Calculated properties

Compound & Case & Method & Remark & Result \\
\hline
initially bare monoclinic WO3(001), after replacing 2.8 O per nm² by 2 F each & reaction O(surface) + F2(g) → 2 F(surface) + 1/2 O2(g), 1.08 nm² cell & r2SCAN+rVV10 & not checked against measurements & mean reaction energy (from zero up to this coverage) -4.10 eV \\
aqueous cleavage of the Si-O bond of Si(OH)3-OSO2OH (a cluster model of SiO2 in sulfuric acid) by OH⁻ with N(CH3)4⁺ & extra explicit H2O: 3, etchant: 1 mol/L, preassociated, mechanism: associative, path: alternative to lowest found & LC-ωPBE-D3(BJ)/SMD//B3LYP-D4 & this method missed its lab check & Gibbs energy barrier at 25 °C (largest rise from the reactants or any minimum reached first) 44.9 kJ/mol \\
W at the Σ3(112)[1$\bar{1}$0] symmetric tilt GB in fcc Rh & taking the place of rhodium atoms, 1.41 solute atoms per square nanometre & PBEsol + Landauer transport & the same calculation in r2SCAN missed its lab check on pure metals' clean boundaries; the solute hardly binds there; the solute's site lies off the boundary plane; may not be converged & specific resistance added to the clean boundary's 0.045 fΩ m²; specific resistance 0.430 fΩ m²; mean electron reflection probability 49.7 %; Landauer conductance per area 1.154 ×10¹⁵ S/m² \\
uncovered (111) face of platinum & O atom (bonded to H and C) of intact adsorbed acetic acid, coverage = 0.94/nm2 & RPBE ΔSCF on r2SCAN+rVV10 geometries & not checked against measurements & core-level O 1s binding-energy shift (relative to O bonded to H and C in gaseous AcOH, after adding the adsorbate-free surface's work function) -1.53 eV \\
baddeleyite-type hafnium oxide & defect pair of a W substitutional on Hf and a vacancy on the Hf sublattice, total magnetic moment 1 μB for q = +1 and 0 μB for q = 0, metastable configuration at q = 0 & HISS & one charge is never the lowest (negative U); such values missed their lab check & relaxation energy (charge +1, from the geometry of charge 0) 1.69 eV; Huang Rhys factor (charge +1, from the geometry of charge 0) 49; effective phonon energy (charge +1, along the +1/0 configuration coordinate) 31 meV; relaxation energy (charge 0, from the geometry of charge +1) 1.73 eV; Huang Rhys factor (charge 0, from the geometry of charge +1) 49; effective phonon energy (charge 0, along the +1/0 configuration coordinate) 31 meV \\
GaSb (space group F-43m) doped with Si to 1.1×10²¹ cm⁻³ (6.25% substitution of Sb) & without spin-orbit coupling, r2SCAN+rVV10 cell size and shape kept as before doping, periodically spaced neutral dopants & HSE06 on r2SCAN geometries & not checked against measurements & band velocity relative to the undoped band's (corrected for the array's band folding, at the Fermi surface) 1; spectral weight kept by the unfolded band (at the Fermi surface) 99 %; share of the band on Si (at the Fermi surface) 2.7 %; share of the band on the replaced atom before doping (at the Fermi surface) 4.8 % \\
aqueous conversion of [Y(C2H7O7P2)(H2O)6]²⁺ (square antiprismatic, singlet, ligand bound by 2 phosphoryl O, protonated at alcohol O and phosphoryl O ×3) to [Y(C2H7O7P2)(H2O)8]²⁺ (tricapped trigonal prismatic, singlet, ligand bound by 1 phosphoryl O, protonated at alcohol O and phosphoryl O ×3) & balanced by liquid water; ligand, in any protonation state: 1-hydroxyethane-1,1-diphosphonate & ωB97M-V/SMD//B3LYP-D4 with 12 explicit outer waters and a learned potential's vibrations & not checked against measurements; unsure by about 10 kJ/mol & standard Gibbs energy change at 25 °C 8.0 kJ/mol \\
SiO$_{2}$ on Si$_{0.75}$Ge$_{0.25}$(110) pseudomorphic to Si & Si dangling bond (backed by three Si, a centre of the Pb family) near the interface, 0.7 Å into the Si0.75Ge0.25 from interface 2, total charge 0, reaction: Si• + H2O → Si-OH + H & HISS & one path at one site in one model; the bonds that change differ from those named; the released atom ends up bonded, not free; the products have a lower arrangement; not checked against measurements & energy of the final state relative to the neutral dangling bond alone and H2O in the gas 0.69 eV \\